compound & space group & system & functional & remark & result \\
\hline
La2Au3Zn6 & P31m & neutral Va_Zn (8-fold site), 33-atom cell & r²SCAN+D4 & - & density of states N(E) averaged over approximately EF ± 0.4 eV 0.558 states/eV per atom \\
YIrSn & Pnma & - & DFT (PBEsol) & - & density of states N(E) averaged over approximately EF ± 0.4 eV 0.534 states/eV per atom \\
Sc2Co3Al & R-3m & - & DFT-LDA & - & density of states N(E) averaged over approximately EF ± 0.4 eV 1.247 states/eV per atom \\
Ni6InPdSn3Sb & Pmm2 & - & DFT-LDA & - & density of states N(E) averaged over approximately EF ± 0.4 eV 0.565 states/eV per atom \\
WIr2Rh & Amm2 & neutral Va_Ir (site 3 of 3), 32-atom cell & vdW-DF3-opt2 & - & density of states N(E) averaged over approximately EF ± 0.4 eV 0.634 states/eV per atom \\
Co3Ga4 & R-3m & Ru_Co (11-fold site), 1 in 12 & DFT-LDA & - & density of states N(E) averaged over approximately EF ± 0.4 eV 0.705 states/eV per atom \\
WFePd6 & P4/mmm & - & HSE06 hybrid DFT & doubtful: the cells may be in different spin or electronic states, so their differences needn't come from the stated change & density of states N(E) averaged over approximately EF ± 0.4 eV 0.536 states/eV per atom; spin polarisation near the Fermi level -36.16 % \\
Nb5Ru3 & Cmmm & - & r2SCAN meta-GGA & - & density of states N(E) averaged over approximately EF ± 0.4 eV 0.753 states/eV per atom \\
MgHfZrPd & P4mm & Sc_Hf, 1 in 8 & BEEF-vdW & - & density of states N(E) averaged over approximately EF ± 0.4 eV 0.621 states/eV per atom \\
HfVS4 & P-3m1 & In_V, 1 in 6 & r²SCAN+D3(BJ) & - & density of states N(E) averaged over approximately EF ± 0.4 eV 0.338 states/eV per atom; spin polarisation near the Fermi level 81.55 %; total magnetization of the cell 4.122 Bohr magnetons; maximum local spin moment 1.354 Bohr magnetons \\
Y2Ge & P31m & Al_Ge (site 2 of 2), 1 in 9 & r²SCAN+SOC & - & density of states N(E) averaged over approximately EF ± 0.4 eV 1.106 states/eV per atom \\
Y2Pt4InGa3 & P-4m2 & neutral Pt vacancy (site 3 of 3), 30-atom cell & HSE06 hybrid DFT & - & density of states N(E) averaged over approximately EF ± 0.4 eV 0.376 states/eV per atom \\